We ran HSE06 on r²SCAN geometries on an O atom (bonded to 2 In and 1 Ga at 1.91 to 2.15 Å) (the lower in coupling of 2 such) in amorphous In-Ga-O with In:Ga = 1:2 (defect-free, quenched sample 3) (remark: such values missed their lab check; a learned potential made the glass) and found that its electric quadrupole coupling constant C_Q of the O-17 nucleus is -2.80 MHz. When an O atom (neighbours Zn at 1.90 Å (which has 3 O), Zn at 1.90 Å (4 O), In at 2.06 Å (6 O); 3.2 Å from the defect) at an O vacancy with one H 3.2 Å away (charge -1; as H on metal; the missing O was bonded to 1 In, 1 Ga and 1 Zn; the metals nearest to the vacant site are In at 1.7 Å, In at 2.0 Å, In at 2.3 Å, Zn at 2.3 Å and Zn at 3.7 Å) in amorphous In-Ga-Zn oxide (In:Ga:Zn = 5:1:6) is calculated with DFT (r2SCAN) (remark: such values missed their lab check; a learned potential made the glass; the structure isn't a minimum in HSE06; metals trap two of the electrons, and in HSE06 such forms are almost never as stable as charge +1), the electric quadrupole coupling constant C_Q of the O-17 nucleus is 4.39 MHz and the ηQ is 0.56. When an O atom (bonded to 3 In and 1 Zn; 2.72 Å from the defect) at an O vacancy (charge 0; the missing O was bonded to 3 In and 1 Zn; nearest metals In at 2.2 Å, In at 2.3 Å, Zn at 2.4 Å, Zn at 3.2 Å and Zn at 3.2 Å) in amorphous In-Ga-Zn oxide (In:Ga:Zn = 2:1:3) is calculated with LAK on r²SCAN geometries (remark: such values missed their lab check; a learned potential made the glass; it may ionize in a larger cell; includes a lasting rearrangement of the glass), the electric quadrupole coupling constant C_Q of the O-17 nucleus is 2.84 MHz. When an O atom (bonded to 2 Ga and 1 Zn at 1.82 to 1.96 Å) in amorphous multicomponent oxide with In, Ga and Zn cations in a mole ratio of 1:2:1 (defect-free, quenched sample 5) is calculated with DFT (r2SCAN) (remark: such values missed their lab check; a learned potential made the glass; the sign means little, as η is near 1), the electric quadrupole coupling constant C_Q of the O-17 nucleus is -4.25 MHz and the ηQ is 0.93. When an O atom (bonded to 1 In and 3 Zn; 2.80 Å from the defect) at an O vacancy (charge +2; the missing O was bonded to 3 In and 1 Zn; nearest metals In at 2.3 Å, In at 2.4 Å, In at 2.7 Å, Zn at 2.8 Å and Zn at 3.2 Å) in amorphous In-Zn-O with In:Zn = 1:5 is calculated with LAK on r²SCAN geometries (remark: such values missed their lab check; a learned potential made the glass), the electric quadrupole coupling constant C_Q of the O-17 nucleus is 4.43 MHz. When an O atom (bonded to 3 Ga; 2.07 Å from the defect) at an O vacancy holding two H (charge +2; as one H on metal and a hydroxyl; the missing O was bonded to 3 Ga; nearest metals Ga at 1.9 Å, Ga at 1.9 Å, Ga at 3.1 Å, Ga at 3.8 Å and Ga at 3.9 Å) in amorphous In-Ga-O with In:Ga = 1:5 is calculated with DFT (r2SCAN) (remark: such values missed their lab check; a learned potential made the glass), the electric quadrupole coupling constant C_Q of the O-17 nucleus is 2.56 MHz and the ηQ is 0.67. When an O atom (bonded to 2 Ga and 1 Zn; 3.56 Å from the defect) at an O vacancy (charge 0; the missing O was bonded to 3 Ga; nearest metals Ga at 1.6 Å, Ga at 1.7 Å, Ga at 2.1 Å, Zn at 2.8 Å and Ga at 3.0 Å) in amorphous Ga-Zn-O with Ga:Zn = 5:1 is calculated with DFT (r2SCAN) (remark: such values missed their lab check; a learned potential made the glass), the electric quadrupole coupling constant C_Q of the O-17 nucleus is 5.74 MHz and the ηQ is 0.04. We ran HSE06 on r²SCAN geometries on an O atom (bonded to 3 Ga at 1.82 to 1.96 Å) in amorphous Ga2O3 (defect-free, quenched sample 6) (remark: such values missed their lab check; a learned potential made the glass) and found that its electric quadrupole coupling constant C_Q of the O-17 nucleus is 4.73 MHz. We ran LAK on r²SCAN geometries on an O atom (bonded to 2 Ga and 1 Zn; 3.11 Å from the defect) at interstitial H (charge -1; as a hydroxyl; nearest metals Ga at 2.4 Å, Ga at 2.7 Å, In at 2.8 Å, In at 3.0 Å and Ga at 3.1 Å) in amorphous In-Ga-Zn oxide (In:Ga:Zn = 1:4:1) (remark: such values missed their lab check; a learned potential made the glass; metals trap two of the electrons, and in HSE06 such forms are almost never as stable as charge +1) and found that its electric quadrupole coupling constant C_Q of the O-17 nucleus is 4.66 MHz. We ran DFT (r2SCAN) on an O atom (bonded to 2 Ga and 1 Zn at 1.81 to 1.95 Å) in amorphous Ga-Zn-O with Ga:Zn = 1:1 (defect-free, quenched sample 5) (remark: such values missed their lab check; a learned potential made the glass) and found that its electric quadrupole coupling constant C_Q of the O-17 nucleus is 4.76 MHz and its ηQ is 0.52. We ran HSE06 on r²SCAN geometries on an O atom (bonded to 4 In at 2.07 to 2.32 Å) in amorphous multicomponent oxide with In, Ga and Zn cations in a mole ratio of 3:2:1 (defect-free, quenched sample 3) (remark: such values missed their lab check; a learned potential made the glass) and found that its electric quadrupole coupling constant C_Q of the O-17 nucleus is 2.74 MHz. When an O atom (bonded to 2 In and 2 Zn; 3.41 Å from the defect) at interstitial H (charge -1; as a hydroxyl; nearest metals Zn at 2.2 Å, In at 2.3 Å, In at 2.4 Å, In at 2.6 Å and Zn at 2.7 Å) in amorphous In-Zn-O with In:Zn = 2:1 is calculated with LAK on r²SCAN geometries (remark: such values missed their lab check; a learned potential made the glass; it may ionize in a larger cell; metals trap two of the electrons, and in HSE06 such forms are almost never as stable as charge +1; includes a lasting rearrangement of the glass), the electric quadrupole coupling constant C_Q of the O-17 nucleus is -1.90 MHz. We ran HSE06 on r²SCAN geometries on an O atom (bonded to 1 In, 1 Ga and 2 Zn; 3.81 Å from the defect) at interstitial H (charge -1; as a hydroxyl; nearest metals Zn at 2.4 Å, Zn at 2.5 Å, Zn at 2.6 Å, Zn at 2.7 Å and In at 2.8 Å) in amorphous multicomponent oxide with In, Ga and Zn cations in a mole ratio of 1:1:2 (remark: such values missed their lab check; a learned potential made the glass; it may ionize in a larger cell; metals trap two of the electrons, and in HSE06 such forms are almost never as stable as charge +1) and found that its electric quadrupole coupling constant C_Q of the O-17 nucleus is -2.13 MHz. When an O atom (bonded to 3 In; 3.89 Å from the defect) at interstitial H (charge -1; as a hydroxyl; nearest metals In at 2.8 Å, In at 2.8 Å, In at 3.0 Å, In at 3.0 Å and In at 3.2 Å) in amorphous In-Ga-O with In:Ga = 2:1 is calculated with LAK on r²SCAN geometries (remark: such values missed their lab check; a learned potential made the glass; metals trap two of the electrons, and in HSE06 such forms are almost never as stable as charge +1; includes a lasting rearrangement of the glass), the electric quadrupole coupling constant C_Q of the O-17 nucleus is 4.86 MHz. We ran DFT (r2SCAN) on an O atom (bonded to 3 In and 1 Ga at 1.96 to 2.25 Å) in amorphous In-Ga-O with In:Ga = 1:1 (defect-free, quenched sample 7) (remark: such values missed their lab check; a learned potential made the glass) and found that its electric quadrupole coupling constant C_Q of the O-17 nucleus is -1.79 MHz and its ηQ is 0.27. We ran LAK on r²SCAN geometries on an O atom (bonded to 2 In and 1 Ga; 3.24 Å from the defect) at an O vacancy with one H 2.9 Å away (charge -1; as H on metal; the missing O was bonded to 2 In, 1 Ga and 1 Zn; the metals nearest to the vacant site are In at 1.4 Å, Ga at 1.7 Å, In at 2.5 Å, Zn at 2.5 Å and In at 3.6 Å) in amorphous multicomponent oxide with In, Ga and Zn cations in a mole ratio of 3:1:1 (remark: such values missed their lab check; a learned potential made the glass; metals trap two of the electrons, and in HSE06 such forms are almost never as stable as charge +1) and found that its electric quadrupole coupling constant C_Q of the O-17 nucleus is 4.39 MHz. When an O atom (bonded to 1 Ga and 3 Zn at 1.89 to 2.09 Å) (the highest in coupling of 3 such) in amorphous Ga-Zn-O with Ga:Zn = 1:2 (defect-free, quenched sample 5) is calculated with DFT (r2SCAN) (remark: such values missed their lab check; a learned potential made the glass), the electric quadrupole coupling constant C_Q of the O-17 nucleus is 3.15 MHz and the ηQ is 0.34. We ran LAK on r²SCAN geometries on an O atom (of a hydroxyl; neighbours Zn at 2.03 Å (which has 4 O), Ga at 2.04 Å (5 O), Zn at 2.15 Å (4 O); H at 0.970 Å; 0.97 Å from the defect) at interstitial H (charge -1; as a hydroxyl; nearest metals Ga at 2.4 Å, Zn at 2.4 Å, Zn at 2.5 Å, Ga at 3.0 Å and Ga at 3.4 Å) in amorphous Ga-Zn oxide (Ga:Zn = 2:1) (remark: such values missed their lab check; a learned potential made the glass; metals trap two of the electrons; includes a lasting rearrangement of the glass) and found that its electric quadrupole coupling constant C_Q of the O-17 nucleus is -5.91 MHz and its ηQ is 0.58. When an O atom (of a hydroxyl; neighbours Ga at 1.90 Å (which has 5 O), Zn at 2.10 Å (4 O), Zn at 2.13 Å (4 O); H at 0.993 Å; 0.99 Å from the defect) at interstitial H (charge +1; as a hydroxyl; nearest metals Ga at 2.3 Å, Zn at 2.4 Å, Zn at 2.5 Å, Zn at 2.5 Å and Ga at 2.9 Å) in low-density a-InGaZnO₄ (ρ = 5.53 g/cm³) is calculated with HSE06 on r²SCAN geometries (remark: such values missed their lab check; a learned potential made the glass), the electric quadrupole coupling constant C_Q of the O-17 nucleus is -5.22 MHz and the ηQ is 0.81. When an O atom (bonded to 3 Ga at 1.87 to 1.98 Å) in amorphous multicomponent oxide with In, Ga and Zn cations in a mole ratio of 2:3:1 (defect-free, quenched sample 5) is calculated with HSE06 on r²SCAN geometries (remark: such values missed their lab check; a learned potential made the glass), the electric quadrupole coupling constant C_Q of the O-17 nucleus is 4.06 MHz. We ran DFT (r2SCAN) on an O atom (bonded to 4 In at 2.11 to 2.39 Å) in amorphous multicomponent oxide with In, Ga and Zn cations in a mole ratio of 10:1:1 (defect-free, quenched sample 5) (remark: such values missed their lab check; a learned potential made the glass) and found that its electric quadrupole coupling constant C_Q of the O-17 nucleus is 4.14 MHz and its ηQ is 0.34. When an O atom (bonded to 3 In and 1 Zn; 2.79 Å from the defect) at an O vacancy (charge 0; the missing O was bonded to 4 In; nearest metals In at 1.4 Å, In at 2.0 Å, In at 2.4 Å, In at 2.5 Å and Zn at 3.3 Å) in amorphous In-Zn-O with In:Zn = 1:1 is calculated with DFT (r2SCAN) (remark: such values missed their lab check; a learned potential made the glass), the electric quadrupole coupling constant C_Q of the O-17 nucleus is 3.09 MHz and the ηQ is 0.56. We ran HSE06 on r²SCAN geometries on an O atom (bonded to 2 In and 2 Zn at 1.93 to 2.35 Å) in amorphous In-Zn-O with In:Zn = 1:2 (defect-free, quenched sample 4) (remark: such values missed their lab check; a learned potential made the glass) and found that its electric quadrupole coupling constant C_Q of the O-17 nucleus is 2.00 MHz. We ran LAK on r²SCAN geometries on an O atom (bonded to 2 In and 2 Zn; 3.51 Å from the defect) at interstitial H (charge -1; as H on metal; nearest metals Zn at 1.8 Å, In at 2.0 Å, In at 3.3 Å, In at 3.3 Å and In at 3.4 Å) in amorphous In-Zn-O with In:Zn = 5:1 (remark: such values missed their lab check; a learned potential made the glass; usually not the lowest form at this charge) and found that its electric quadrupole coupling constant C_Q of the O-17 nucleus is 3.75 MHz.